Calculated properties

Q: What does mBEEF give for the point defect Fe_Nb^0 in tetragonal NbFeNiGa (space group I-4m2) (32-site supercell)?
A: The spin polarization near E_F is 9.09 % and the largest on-site spin moment is 2.728 μ_B.